r²SCAN gives YRu3Si2 in P6/mmm (+2% biaxial strain in the (10-10) plane, other dimensions held) a mean distance to the nearest neighbour of 2.568 Å, a shortest distance from Si to its first shell of neighbours of 2.438 Å and a longest distance from Si to its first shell of neighbours of 2.449 Å.